GW (G0W0 from r²SCAN) gives CuNbO3 (P21/c, No. 14) (under biaxial strain of +1% in the (001) plane) a strong optical absorption onset E_onset at 10 μm⁻¹ of 1.808 eV, a reflectivity at 589 nm of 34.41 %, a n at 589 nm of 3.551, an imaginary refractive index (589 nm) of 0.972, a n at 193 nm of 2.232 and an imaginary refractive index (193 nm) of 1.493.

DFT-HSE06 gives wolframite-type gallium tantalate (P2/c, No. 13) a strong optical absorption onset E_onset at 10 μm⁻¹ of 5.710 eV, a reflectivity at 589 nm of 12.76 %, a n at 589 nm of 2.111, an imaginary refractive index (589 nm) of 0.000, a n at 193 nm of 3.028 and an imaginary refractive index (193 nm) of 0.800.

DFT-PBEsol predicts that ordered Si0.5Ge0.375Sn0.125 (Cmm2, No. 35) has a strong optical absorption onset E_onset at 10 μm⁻¹ of 1.585 eV, a reflectivity at 589 nm of 46.40 %, a n at 589 nm of 4.997, a n at 193 nm of 0.705 and an imaginary refractive index (193 nm) of 2.501.

DFT-HSE06 predicts that AgAlGeS4 (I-4, No. 82) (+2% uniaxial strain parallel to [001]) has a strong optical absorption onset E_onset at 10 μm⁻¹ of 3.570 eV, a reflectivity at 589 nm of 19.08 %, a n at 589 nm of 2.551, an imaginary refractive index (589 nm) of 0.000, a n at 193 nm of 2.845 and an imaginary refractive index (193 nm) of 1.869.